First-principles data

With PBE, we obtain for B4NP3 in Pmm2 a hole mass (harmonic mean over directions) of 0.296 m_e.

With GFN1-xTB (tight binding), we obtain for GeSi2N4 in P21/m (-1.5% biaxial strain in the (001) plane) a hole mass (harmonic mean over directions) of 2.163 m_e, an energy relative to the unstrained cell of 5.083 meV/atom and a mean in-plane stress, positive in tension of -4.668 GPa.

Calculations on nitratine (sodium nitrate) in R-3c (at 6 GPa) with PBEsol (remark: doubtful) yield a hole mass (harmonic mean over directions) of 6.289 m_e.

Calculations on ordered NaTa0.5Nb0.5O3 in R-3 with mBJ (remark: doubtful) yield a hole mass (harmonic mean over directions) of 7.274 m_e.

With r2SCAN, we obtain for SnWO5 in Pmn21 a hole mass (harmonic mean over directions) of 2.451 m_e.

Calculations on LaScTaNbO8 in P2 with r2SCAN (remark: doubtful) yield a hole mass (harmonic mean over directions) of 2.196 m_e.

Calculations on ordered Mg0.375Zn0.625O in Imm2 with PBE yield a hole mass (harmonic mean over directions) of 0.944 m_e.

Calculations on Sn4S7Se in P3m1 (+4.5% uniaxial strain along [0001], other dimensions held) with r²SCAN+D3(BJ) yield a hole mass (harmonic mean over directions) of 0.543 m_e.

With PBEsol, we obtain for Cs4BiNbBr12 (cesium bismuth niobium bromide) in R-3m a hole mass (harmonic mean over directions) of 2.563 m_e.

Calculations on ScIn2GaN4 in Cm with PBEsol (remark: doubtful) yield a hole mass (harmonic mean over directions) of 1.220 m_e.

With PBE, we obtain for SnSi5C6 in P31m a hole mass (harmonic mean over directions) of 0.653 m_e, a shear modulus (Hill average) of 161.1 GPa, a Young's modulus (Hill average) of 379.3 GPa, an elastic constant C11 of 436.3 GPa and an elastic constant C12 of 98.00 GPa.

Calculations on scheelite-type NaO4I in I41/a (+1.5% biaxial strain in the (001) plane) with PBE (remark: doubtful) yield a hole mass (harmonic mean over directions) of 4.911 m_e.